Calculated properties

compound & case & method & remark & E$_{ea}$ relative to the bulk conduction-band edge (positively polarised face) [eV] \\
\hline
freestanding HfO$_2$ membrane with (101) faces and 8 cation layers, derived from the polar oIII polymorph (Pca2_1) & c-axis polarization, 3 HF added to each side of the slab, in-plane cell area 36 Å² & r²SCAN+rVV10 & not checked against measurements; it may have no barrier to the lower form; sensitive to the arrangement of H; only metastable; the k-mesh can miss a band edge & 0.99 \\